DFT results

compound & system & theory & remark & result \\
\hline
non-crystalline In–Ga–Zn oxide with [In]:[Ga]:[Zn] = 10:1:1 & O atom (bonded to 4 In at 2.12 to 2.30 Å) (the higher in coupling of 2 such), quenched, defect-free, sample ID 7 & LAK on r2SCAN geometries & such values missed their lab check; a learned potential made the glass & ¹⁷O quadrupolar coupling constant C_Q 1.32 MHz \\
oxidative addition reaction Ir(acac)(CO)$_{2}$ + GeH$_{4}$ → IrH(GeH$_{3}$)(acac)(CO)$_{2}$ in the gas phase & acac: acetylacetonate & transition-state theory with Eckart tunneling on PW6B95-D3(BJ)//ωB97X-D3(BJ) & the same calculation in ωB97M-V missed its lab check on rates; may be far slower at low pressure & log10(k$_{∞}$/cm³ molecule⁻¹ s⁻¹) at 100 °C -24.1; log10(k$_{∞}$/cm³ molecule⁻¹ s⁻¹) at 200 °C -21.8; log10(k$_{∞}$/cm³ molecule⁻¹ s⁻¹) at 300 °C -20.3; log10(k$_{∞}$/cm³ molecule⁻¹ s⁻¹) at 400 °C -19.2 \\